K3La(PO4)2 in P21/m was studied in HSE06, where its computed E$_{g}$ (direct) equals 6.90 eV.